Simulation summary

Crystal & System & Functional & Remark & Result \\
\hline
aniline adsorbed on a free monolayer of MoSe2 & undissociated, 0.66 molecules/nm² & RPBE-D3//r2SCAN+rVV10 & not checked against measurements & E_slab+ads − E_slab − E_ads,free -0.69 eV \\
adsorbed HfF reacting with adsorbed H to give adsorbed Hf and adsorbed HF on Si-terminated HfSi(210) (axes b < c < a) & - & harmonic transition-state theory on RPBE//rev-vdW-DF2 & - & log₁₀(k_−1/s⁻¹), reverse step, per site with θ = 1 for each reacting adsorbate, T = 300 °C 10.8 \\
a-In-Ga-O (cation ratio In:Ga = 3:1) & O atom (bonded to 4 In; 3.24 Å from the defect) at an O vacancy with one H 2.3 Å away (charge -1; as H on metal; the missing O was bonded to 3 In; the metals nearest to the vacant site are In at 1.3 Å, In at 2.0 Å, In at 2.5 Å, In at 3.7 Å and In at 3.8 Å) & r2SCAN & not checked against measurements; a learned potential made the glass; the structure isn't a minimum in HSE06; it may ionize in a larger cell; metals trap two of the electrons, and in HSE06 such forms are almost never as stable as charge +1; without the cell's charged background, about 0.2 eV higher per unit of positive charge; with the core hole its sign may differ & O 1s binding energy shift in the initial-state approximation, relative to the O mean in the pristine film 0.11 eV; initial-state contribution to the O 1s binding energy shift, referenced to the same atom with no defect present -0.03 eV \\
bond cleavage in adsorbed CH₂CHCCH yielding CHCHCCH* + H* on the Mo/Si termination of tetragonal MoSi₂(110) & - & harmonic transition-state theory on optB88-vdW//rev-vdW-DF2 & the same calculation in rev-vdW-DF2 missed its lab check on barriers & 200 °C forward rate constant, log10(k/s⁻¹) 8.0; 300 °C forward rate constant, log10(k/s⁻¹) 9.0; 400 °C forward rate constant, log10(k/s⁻¹) 9.7; log₁₀(k_−1/s⁻¹), reverse step, per site with θ = 1 for each reacting adsorbate, T = 300 °C 8.5; log10 of the reactive sticking probability at 300 °C 0.0 \\
a-In-Ga-O (cation ratio In:Ga = 1:2) & In atom (bonded to 6 O; to 5 O without the defect; 2.80 Å from the defect) at interstitial H (charge -1; as a hydroxyl; nearest metals Ga at 2.4 Å, Ga at 2.5 Å, Ga at 2.6 Å, Ga at 2.6 Å and In at 2.8 Å) & HSE06 on r2SCAN geometries & such values missed their lab check, which had only other elements; a learned potential made the glass; metals trap two of the electrons, and in HSE06 such forms are almost never as stable as charge +1; includes a lasting rearrangement of the glass; the sign means little, as η is near 1 & ¹¹⁵In quadrupolar coupling constant C_Q -249 MHz \\
gaseous Sc(MeCp)2 & name: bis(methylcyclopentadienyl)scandium & binary-encounter-Bethe (BEB) theory on G0W0 levels//ωB97X-D3(BJ) & not checked against measurements & total electron-impact ionization cross section at 8 eV 0.735 Å²; total electron-impact ionization cross section at 10 eV 2.40 Å²; total electron-impact ionization cross section at 12 eV 4.24 Å²; total electron-impact ionization cross section at 15 eV 8.23 Å²; total electron-impact ionization cross section at 20 eV 15.7 Å²; total electron-impact ionization cross section at 30 eV 26.2 Å² \\
zinc-blende boron nitride & C–Si defect pair (C_B–Si_B), charge 0, atom: N with 1 C at 1.53 Å, 2 B at 1.53 Å and 1 Si at 1.70 Å, 1.5 Å from the defect & PBEsol ΔSCF on r2SCAN geometries & such values missed their lab check & N 1s binding energy shift with respect to the pristine bulk 0.39 eV \\
β-Si₃N₄(0001) with NH₂ at 6.0 × 10¹⁴ cm⁻² and NH at 6.0 × 10¹⁴ cm⁻² & reaction Si-N-H* + Ti(NMe2)4 → Si-N-Ti(NMe2)3* + HNMe2 (next cycle's ligand exchange; following N-H* + SiCl4 → N-SiCl3* + HCl and then N-SiCl3* + NH3 → N-SiCl2(NH2)* + HCl and then N-SiCl2(NH2)* + NH3 → N-SiCl(NH2)2* + HCl and then N-SiCl(NH2)2* + NH3 → N-Si(NH2)3* + HCl; the grafted Si is bonded to one NH of the surface), calculated in a cell of 1.50 square nanometers & transition-state theory on r2SCAN+rVV10 & this method missed its lab check on barriers & lg(k/s⁻¹) for passage over the barrier from the adsorbed state at 100 °C 4.6; lg(k/s⁻¹) for passage over the barrier from the adsorbed state at 200 °C 6.1; lg(k/s⁻¹) for passage over the barrier from the adsorbed state at 300 °C 7.1; lg(k/s⁻¹) for passage over the barrier from the adsorbed state at 400 °C 7.8 \\
monoclinic hafnium dioxide & Y–Cu defect pair (Y_Hf–Cuᵢ), charge +1, spin 1/2, about C1 symmetry, nucleus: Y with 7 O at 2.16 to 2.34 Å, part of the defect, 3.0 Å from the atom with the most spin & DD-PBE0 on HSE06 geometries & - & net spin within the atom's Voronoi cell -0.002 electrons \\
alpha-quartz silicon dioxide & N–Na defect pair (N_O–Naᵢ), charge -1, spin 1/2, about C1 symmetry, nucleus: O with 2 Si at 1.59 to 1.76 Å and 1 Na at 2.27 Å, 1.76 Å from the atom with the most spin & PBEsol on HSE06 geometries & this charge is never the stable one & ¹⁷O A_iso -162 MHz; A_dip(¹⁷O) (A∥ = A_iso + 2A_dip) -14.7 MHz; ¹⁷O quadrupole coupling constant -4.60 MHz; net spin within the atom's Voronoi cell 0.115 electrons \\
gas-phase silylation Pt(CH₃)₂(COD) + SiHCl₃ → Pt(SiCl₃)(CH₃)(COD) + CH₄ & cod: 1,5-cyclooctadiene & PBE0-D3(BJ)//ωB97X-D3(BJ) & not checked against measurements & TS enthalpy at 298 K relative to separated reactants (singlet pathway, step 2 of 2) 23.0 kJ/mol \\
reaction in which two HF molecules split the Si–O bond of Si(CH₃)(OH)₂–OSi(OH)₃ (a cluster model of a low-dielectric-constant organosilicate) in water & 3 additional explicit water molecules, 1 M preassociated etchant, associative pathway & ωB97M-V/SMD//B3LYP-D4 & this method missed its lab check; in ωB97M-V/SMD it lies below a neighboring minimum, so is no barrier from that side & free energy of the second transition state (Si–O bond breaking and 2 hydrogen transfers) with respect to the isolated reactants at 25 °C 51.6 kJ/mol \\